Calculated properties

r2SCAN+rVV10 gives SrAg5Te4 [#71] a states at the Fermi level per eV per atom of its element (Ag 4d) of 0.17, a states at the Fermi level per eV per atom of its element (Sr 4d) of 0.19, a states at the Fermi level per eV per atom of its element (Te 5s) of 0.030 and a states at the Fermi level per eV per atom of its element (Te 5p) of 0.85. DFT-r2SCAN predicts that LaNbAsO [#129] has a states at the Fermi level per eV per atom of its element (La 5d) of 0.063, a states at the Fermi level per eV per atom of its element (La 4f) of 0.024, a states at the Fermi level per eV per atom of its element (Nb 4d) of 0.88, a states at the Fermi level per eV per atom of its element (As 4s) of 0.014, a states at the Fermi level per eV per atom of its element (As 4p) of 0.22 and a states at the Fermi level per eV per atom of its element (O 2p) of 0.027.